Calculated properties

Sr+Zr co-substituted AlN in the zinc blende structure (cation site fractions: Sr 12.5%, Zr 12.5%), unstressed, disorder represented by a single Al36Sr6Zr6N48 quasirandom cell by DFT-PBEsol (remark: not checked against measurements) -> energy referenced to the wurtzite polymorph 70.6 meV per formula unit
amorphous ternary oxide containing gallium and zinc in a mole ratio of 2 to 1, O atom (bonded to 3 Ga; 3.99 Å from the defect) at interstitial H (charge +1; as a hydroxyl; nearest metals Zn at 2.3 Å, Ga at 2.4 Å, Zn at 2.8 Å, Ga at 3.0 Å and Ga at 3.1 Å) by DFT-r2SCAN (remark: such values missed their lab check; a learned potential made the glass) -> ¹⁷O NMR quadrupolar coupling parameter C_Q 5.03 MHz, quadrupole asymmetry parameter η 0.48
initially unpassivated silicon (111), 2×2 adatom model with rest atoms, after adsorbing 7.8 iodine atoms per nm², reaction HI(g) → I(surface) + 1/2 H2(g), periodic surface cell, 1.53 nm² in area by RPBE//r2SCAN+rVV10 (remark: r2SCAN+rVV10 missed its lab check on metals; a rebuilt layer, which a real surface needn't reach) -> mean energy change of the reaction on going from zero to this coverage -1.02 eV
HfO2-on-GaN heterostructure with (0001) substrate orientation, Hf atom (bonded to 5 O at 1.90 to 2.23 Å and 1 Ga at 2.96 Å; 1.9 Å from the defect's centre; 1.9 Å into the amorphous HfO2 from the interface at the Ga face (0001) of GaN) at an O vacancy (charge 0; 2.5 Å into the amorphous HfO2 from the interface at the Ga face (0001) of GaN) in a stack by PBEsol ΔSCF on HSE06 geometries (remark: atoms' shifts narrowly missed their lab check; one small model of the interface; atoms move off their sites; the frozen core made Hf's shifts 21% too large in test molecules) -> Hf 4f BE shift (reference: mean peak position inside the amorphous HfO2, defect absent) -0.31 eV, Hf 4f binding energy shift due to initial-state effects, relative to the line averaged over the interior of the amorphous HfO2 before the defect is introduced -0.14 eV, Hf 4f final-state shift, referenced to the mean peak position in the interior of the pristine amorphous HfO2 -0.17 eV
the aqueous cleavage of the Si-O bond of SiF3-OSi(OH)3 (a cluster model of SiO2) by H3PO4, 4 further explicit waters, etchant at 1 mol/L, associative path by r2SCAN-D4/SMD//B3LYP-D4 (remark: this method missed its lab check; the change with temperature is unreliable; the vibrations don't confirm a saddle) -> log10 of the pseudo-first-order Eyring rate constant per bond in s⁻¹ at 80 °C and 1 mol/L etchant 5.8, log10 of the pseudo-first-order Eyring rate constant per bond in s⁻¹ at 160 °C and 1 mol/L etchant 4.9
α-cristobalite SiO2(101) with 4.9 single silanols per nm², band of the Si-O stretch of OH bonded to Ru and Si (one mode per cell) at the reacting site before the step O-Ru(EtCp)* + N2H4 → O-Ru(NHNH2)* + EtCpH (earlier: Ru(EtCp)(dmpd) binds at O-H and loses dmpd as Hdmpd; dmpd = 2,4-dimethylpentadienyl), 1.6 nm² cell by r2SCAN+rVV10 (remark: such values missed their lab check in r2SCAN+rVV10) -> ω_harm 861 cm⁻¹, harmonic frequency with H replaced by D 857 cm⁻¹
thermal ALD of Co films on the (0001) surface of Co with CpCo(CO)2 as precursor and H2O2 as coreactant, doses: 10 Pa for 2 s then 100 Pa for 10 s, with 5 s purges by a mean-field microkinetic model on r2SCAN+rVV10//rev-vdW-DF2 (worse than guessing on published processes) (remark: this model missed its lab check; the model has no sink for the precursor's carbon, so any that stays limits growth; self-limited growth) -> net per-cycle Co growth at 400 °C 3.8 atoms/nm²
W substituting for Si at the coincidence interface of Si-terminated CoSi2(111) with Ta-terminated WC-type TaN(0001), one solute atom per 0.86 nm², matched at 7:12 surface cells, rotated by 10.9°, TaN strained by -2.2% and -2.2% by DFT-PBEsol (remark: not checked against measurements; an idealized interface, with no sites tried inside the TaN; may depend strongly on the coverage; the solute relaxes over 1 Å off that site) -> minimum segregation energy over all sites, relative to a substitutional site in bulk CoSi2 (negative if bound) -0.31 eV
the reaction Al(N(CH3)2)Cl2* → Al(N(CH3)2)Cl* + Cl* on Al/Ru-terminated RuAl(110) by RPBE//rev-vdW-DF2 -> activation energy from the adsorbed reactant 0.07 eV, transition-state energy relative to the gas-phase reactant -1.02 eV
α-Al2O3 (R-3c), interstitial Cu, charge +2, 1 unpaired electron, no free-carrier scattering, 1e20 defects/cm³, averaged over directions by PBEsol (partly with r2SCAN force constants) + T-matrix and Boltzmann transport (remark: the same calculation in r2SCAN missed its lab check on dopants that give free carriers; the defect's scattering is probably a little low; leaves out scattering by the defect's spin or reorientation; sensitive to a small gap between the defect's levels) -> 300 K lattice thermal conductivity with phonon MFPs boundary-limited to 20 nm 9.73 W/(m·K), 300 K lattice thermal conductivity with phonon MFPs boundary-limited to 100 nm 14.6 W/(m·K), 300 K lattice thermal conductivity with phonon MFPs boundary-limited to 1000 nm 20.9 W/(m·K)
bare MgO(100), C atom (bonded to 3 H and C; one of 8 alike) of intact adsorbed Ti(OiPr)4, coverage 0.57 per nm² by r2SCAN ΔSCF on r2SCAN+rVV10 geometries (remark: its lab check passed, but had no case like this) -> C 1s binding energy (referenced to the vacuum level of the adsorbate-free surface, calibrated to one measured line) 289.43 eV
clean Ru(0001) surface, band of the umbrella of CH3 bonded to Al (one mode per cell) at the reacting site before the step AlMe2* → AlMe* + Me* (earlier: AlMe3 monomer dissociates at its bond to Me), computational cell 1.0 nm² in area by rev-vdW-DF2 (remark: such values missed their lab check in r2SCAN+rVV10; one Me had left the Al atom beforehand, which the equation doesn't show; other bonds also changed, which the equation doesn't show) -> ω_harm 1154 cm⁻¹
otherwise H-covered GaN(0001) surface at −1.5% biaxial in-plane strain, reaction NH3(g) + CH3* → NH2* + CH4(g) (exchange with a surface group; the molecule's H atom bonds to the surface group's C atom, and the rest of the molecule stays on the surface) at a surface Ga atom, H on 3 of every 4 surface atoms, including a neighbouring Ga, 1.02 nm² slab cell by r2SCAN+rVV10 -> net charge of the reacting Ga atom from Bader analysis of the transition state 1.65 e, net charge of the reacting C atom from Bader analysis of the transition state -0.42 e, net charge of the reacting N atom from Bader analysis of the transition state -1.26 e, net charge of the reacting H atom from Bader analysis of the transition state 0.33 e
amorphous HfO2 capacitor with TiN(001) electrodes, added Ti atom (bonded to 5 O at 1.88 to 2.17 Å and 1 N at 2.05 Å; 2.1 Å into the amorphous HfO2 from the electrode's outer plane) at Ti on Hf's site (2.1 Å into the amorphous HfO2 from the electrode's outer plane) in a stack by r2SCAN ΔSCF (remark: atoms' shifts narrowly missed their lab check; one small model of the interface; the stack has a lower, rebuilt form; a final state screened by an electron from the metal, up to 1 eV under the poorly screened one) -> Ti 2p3/2 BE (vs. E_F, calibrated to one measured line) 455.89 eV, Ti 2p core-level shift relative to the mean binding energy inside the defect-free electrode 0.71 eV
Al on the Si site of a Si dangling bond with back bonds to two C and one N, near the interface of nitrided SiO2 on (11-20) 4H-SiC, distance 0.7 Å from interface 2 into 4H-SiC by DFT-HSE06 (remark: one site in one model; shallow levels aren't counted) -> stable net charge throughout the forbidden gap of the 4H polytype of SiC 0.00 e
cubic boron nitride, N self-interstitial (N_i), M_tot = 1 μ_B at q = 0, M_tot = 0 μ_B at q = -1 by DFT-HSE06 (remark: such values missed their lab check) -> emission FWHM at 0 K for electron capture in charge state 0 0.69 eV